First-principles data

compound  case  functional  remark  result
non-crystalline SiO₂ with 4.1 surface OH groups per square nanometer  reaction O-H* + MoCl5 → O-MoCl4* + HCl at a full inhibitor layer of phenol (bound by phenol + OH* → C6H5O* + H2O; 4.1 per nm²), less one molecule per cell,, 1.45 nm² cell, gas at 10 Pa  transition-state theory on HSE06-D3(BJ)//r²SCAN+rVV10  not checked against measurements; one patch of a glass that a learned potential made; the slab has a lower form; with estimated vibrations  log10 of the rate constant from the adsorbed state in s⁻¹ at 400 °C -5.9
Cu2O(100) with 5.6 bridging OH per nm² (a model of copper's native oxide)  reaction O-H* + Ru(EtCp)2 → O-Ru(EtCp)* + EtCpH (Ru(EtCp)2 = bis(ethylcyclopentadienyl)ruthenium), 1.43 nm² cell, gas at 10 Pa  transition-state theory on HSE06-D3(BJ)//r²SCAN+rVV10  r2SCAN+rVV10 missed its lab check on sticking probabilities  log10 of the rate constant from the adsorbed state in s⁻¹ at 250 °C -10.4
bare a-HfO₂  reaction Ru(tmm)(CO)3 → Ru(tmm)(CO)2* + CO (Ru(tmm)(CO)3 = tricarbonyl(trimethylenemethane)ruthenium) at a full inhibitor layer of butanethiol (bound by BuSH → C4H9S* + H*; 0.8 per nm²), 1.19 nm² cell, gas at 10 Pa  transition-state theory on ωB97M-V//r²SCAN+rVV10  not checked against measurements; from a constrained structure, not a true saddle; one patch of a glass that a learned potential made; with estimated vibrations  log10 of the rate constant from the adsorbed state in s⁻¹ at 250 °C -8.6
bare W(110)  reaction ZrCp(NMe2)3 → Zr(C5H5)(NMe2)2* + NMe2* (ZrCp(NMe2)3 = (cyclopentadienyl)tris(dimethylamido)zirconium) at a full inhibitor layer of butanethiol (bound by BuSH → C4H9S* + ½ H2; 6.1 per nm²), less one molecule per cell,, 1.48 nm² cell, gas at 10 Pa  transition-state theory on optB88-vdW//r²SCAN+rVV10  not checked against measurements; a surface atom is drawn up, over an unknown barrier; from a constrained structure, not a true saddle; the reference layer relaxed to a lower form; with estimated vibrations  log10 of the rate constant from the adsorbed state in s⁻¹ at 250 °C -53.2
wurtzite CoO(0001) with 5.7 bridging OH per nm² (a model of native cobalt oxide)  reaction HfCl4 → HfCl3* + Cl* at a full inhibitor layer of (dimethylamino)trimethylsilane (bound by SiMe3(NMe2) + H* → SiC3H9* + C2H7N; 2.8 per nm²), 1.40 nm² cell, gas at 10 Pa  transition-state theory on rev-vdW-DF2//r²SCAN+rVV10  not checked against measurements; this method nearly closes the oxide's gap; with estimated vibrations  log10 of the rate constant from the adsorbed state in s⁻¹ at 250 °C -3.9
clean Mo(110)  reaction CoCp(CO)2 → Co(C5H5)(CO)* + CO* (CoCp(CO)2 = dicarbonyl(cyclopentadienyl)cobalt), 1.12 nm² cell, gas at 10 Pa  transition-state theory on optB88-vdW//r²SCAN+rVV10  r2SCAN+rVV10 missed its lab check on sticking probabilities; a structure isn't fully relaxed; the adsorbed molecule has a nearly broken bond  log10 of the rate constant from the adsorbed state in s⁻¹ at 250 °C 9.1
clean Ru(0001)  reaction [C8H18O3P]* + HfCl4 → Cl* + [C8H18O3P]HfCl3* at a full inhibitor layer of octylphosphonic acid (bound by OctPO3H2 → PC8H18O3* + ½ H2; 5.7 per nm²), 1.57 nm² cell, gas at 10 Pa  transition-state theory on optB88-vdW//r²SCAN+rVV10  not checked against measurements; a lower path may exist; from a constrained structure, not a true saddle; the top may be a constrained point on the way into the layer; with estimated vibrations  log10 of the rate constant from the adsorbed state in s⁻¹ at 250 °C -25.1
clean Si₀.₅Ge₀.₅(100)-p(2×2) with buckled dimers  reaction Si3H8 → SiH2(SiH3)* + SiH3*, 1.22 nm² cell, gas at 10 Pa  transition-state theory on optB88-vdW//r²SCAN+rVV10  r2SCAN+rVV10 missed its lab check on sticking probabilities; a higher saddle may lie on the way; a lower path may exist; an unconfirmed saddle; one random arrangement of the alloy; with estimated vibrations  log10 of the rate constant from the adsorbed state in s⁻¹ at 250 °C 7.9
hydroxylated wurtzite ZnO(0001), with 5.6 bridging OH per nm²  reaction O-H* + HfCl4 → O-HfCl3* + HCl at a full inhibitor layer of aniline (bound by aniline + OH* → C6H6N* + H2O; 4.9 per nm²), less one molecule per cell,, 1.44 nm² cell, gas at 10 Pa  transition-state theory on HSE06-D3(BJ)//r²SCAN+rVV10  not checked against measurements; from a constrained structure, not a true saddle; the polar slab has an unscreened field; the reference layer relaxed to a lower form; the true top may be higher; with estimated vibrations  log10 of the rate constant from the adsorbed state in s⁻¹ at 250 °C -1.6
hydrogen-terminated silicon (110) surface with one H atom on each topmost Si  reaction RuCp2 → Ru(C5H5)* + C5H5* (opening one of the surface's Si-Si bonds; RuCp2 = bis(cyclopentadienyl)ruthenium), 1.25 nm² cell, gas at 10 Pa  transition-state theory on rev-vdW-DF2//r²SCAN+rVV10  this method missed its lab check on sticking probabilities; from a constrained structure, not a true saddle; with estimated vibrations  log10 of the rate constant from the adsorbed state in s⁻¹ at 250 °C -16.9
pristine (100) surface of TiN  reaction MoO2Cl2 → MoO2Cl* + Cl* at a full inhibitor layer of CF3C2H4SH (bound by CF3C2H4SH → C3H4SF3* + ½ H2; 5.6 per nm²), 1.78 nm² cell, gas at 10 Pa  transition-state theory on optB88-vdW//r²SCAN+rVV10  not checked against measurements; from a constrained structure, not a true saddle; its electronic state is in doubt; the top may be a constrained point on the way into the layer; with estimated vibrations  log10 of the rate constant from the adsorbed state in s⁻¹ at 400 °C -17.0
rutile SnO₂(110) with 4.7 nm⁻² terminal OH and 4.7 nm⁻² bridging OH  reaction Ru(tmm)(CO)3 → Ru(tmm)(CO)2* + CO (Ru(tmm)(CO)3 = tricarbonyl(trimethylenemethane)ruthenium) at a full inhibitor layer of (dimethylamino)trimethylsilane (bound by SiMe3(NMe2) + H* → SiC3H9* + C2H7N; 2.3 per nm²), 1.29 nm² cell, gas at 10 Pa  transition-state theory on optB88-vdW//r²SCAN+rVV10  not checked against measurements; from a constrained structure, not a true saddle; sensitive to the slab's thickness; with estimated vibrations  log10 of the rate constant from the adsorbed state in s⁻¹ at 250 °C -26.9
clean Cu(111)  reaction Ru(PhEt)(Et-chd) → Ru(PhEt)* + Et-chd* (Ru(PhEt)(Et-chd) = (1-ethyl-1,4-cyclohexadiene)(ethylbenzene)ruthenium) at a full inhibitor layer of butanethiol (bound by BuSH → C4H9S* + ½ H2; 6.1 per nm²), less one molecule per cell,, 1.48 nm² cell, gas at 10 Pa  transition-state theory on optB88-vdW//r²SCAN+rVV10  not checked against measurements; a surface atom is drawn up, over an unknown barrier; from a constrained structure, not a true saddle; its electronic state is in doubt; the inhibitors move aside, over an unknown barrier; with estimated vibrations  log10 of the rate constant from the adsorbed state in s⁻¹ at 250 °C -19.5
hydroxyl-covered hexagonal La₂O₃(0001) (OH coverage 10.0 nm⁻²)  reaction [C6H6N]* + HfCl4 → Cl* + [C6H6N]HfCl3 at a full inhibitor layer of aniline (bound by aniline + OH* → C6H6N* + H2O; 3.3 per nm²), less one molecule per cell,, 1.20 nm² cell, gas at 10 Pa  transition-state theory on optB88-vdW//r²SCAN+rVV10  not checked against measurements; from a constrained structure, not a true saddle; the constraint may raise the top; the products lie above the transition state; the slab has a lower form; the surface has many forms, and lower ones may exist; with estimated vibrations  log10 of the rate constant from the adsorbed state in s⁻¹ at 250 °C 7.4
amorphous Al2O3 with 7.2 OH per nm²  reaction O-[C10H23Si]* + MoO2Cl2 → O-MoOCl2(O[C10H23Si])* at a full inhibitor layer of (dimethylamino)dimethyl(octyl)silane (bound by SiMe2(nOct)(NMe2) + H* → SiC10H23* + C2H7N; 2.7 per nm²), less one molecule per cell,, 1.11 nm² cell, gas at 10 Pa  transition-state theory on ωB97M-V//r²SCAN+rVV10  not checked against measurements; one patch of a glass that a learned potential made; the slab has a lower form; with estimated vibrations  log10 of the rate constant from the adsorbed state in s⁻¹ at 400 °C 3.0
β-Si3N4(0001) with 6.0 OH and 6.0 NH per nm², carrying the product of O-H* + Ru(EtCp)(dmpd) → O-Ru(EtCp)* + Hdmpd  reaction Ru(EtCp)* + H2 → RuH* + EtCpH, 1.50 nm² cell, gas at 10 Pa  transition-state theory on optB88-vdW//r²SCAN+rVV10  not checked against measurements; a lower path may exist; includes a rearrangement of the surface; the reference surface relaxed to a lower form; the slab has a lower form; with estimated vibrations  log10 of the rate constant from the adsorbed state in s⁻¹ at 250 °C -1.2